Computed values

- AgLaPb<sub>5</sub> (No. 123), +1.5% biaxial strain in the (001) plane, other dimensions held: PBEsol mean density of states in a window of roughly ±0.2 eV centred on E<sub>F</sub> 0.460 states/eV per atom, mean in-plane normal stress in the tension-positive convention 1.472 GPa
- Ge<sub>3</sub>Sn (No. 115), +2% biaxial strain in the (100) plane, other dimensions held: rSCAN mean density of states in a window of roughly ±0.2 eV centred on E<sub>F</sub> 0.043 states/eV per atom, energy difference ΔE with respect to the unstrained lattice 9.428 meV/atom, mean in-plane normal stress in the tension-positive convention 2.779 GPa
- W2Ag (Fmmm), -0.75% uniaxial strain along [100]: PBE mean density of states in a window of roughly ±0.2 eV centred on E<sub>F</sub> 0.727 states/eV per atom, mean carrier speed at the Fermi energy 4.914 10⁵ m/s, energy difference ΔE with respect to the unstrained lattice 0.627 meV/atom, uniaxial stress (tension positive) -1.343 GPa
- Ag<sub>2</sub>Al<sub>3</sub>Co<sub>2</sub>In<sub>3</sub> (No. 6), -4.5% biaxial strain in the (001) plane: PBEsol mean density of states in a window of roughly ±0.2 eV centred on E<sub>F</sub> 0.400 states/eV per atom, mean in-plane normal stress in the tension-positive convention -5.730 GPa
- A15 vanadium-gallium, +0.75% uniaxial strain along [001]: PBE mean density of states in a window of roughly ±0.2 eV centred on E<sub>F</sub> 1.830 states/eV per atom, degree of spin polarisation around E<sub>F</sub> -4.26 %, highest spin moment of any atom 0.181 μB, energy difference ΔE with respect to the unstrained lattice 0.432 meV/atom, uniaxial stress (tension positive) 1.166 GPa
- HfSe<sub>4</sub>Ta (No. 187), on the lattice of TaMoSe4: LDA mean density of states in a window of roughly ±0.2 eV centred on E<sub>F</sub> 0.602 states/eV per atom
- GeSiW (No. 107): PBEsol mean density of states in a window of roughly ±0.2 eV centred on E<sub>F</sub> 0.176 states/eV per atom, mean carrier speed at the Fermi energy 4.786 10⁵ m/s
- Co<sub>3</sub>Cu<sub>4</sub> (No. 166), +3% biaxial strain in the (0001) plane, other dimensions held: PBEsol mean density of states in a window of roughly ±0.2 eV centred on E<sub>F</sub> 0.981 states/eV per atom, degree of spin polarisation around E<sub>F</sub> -65.17 %, highest spin moment of any atom 1.638 μB, energy difference ΔE with respect to the unstrained lattice 26.12 meV/atom, mean in-plane normal stress in the tension-positive convention 12.25 GPa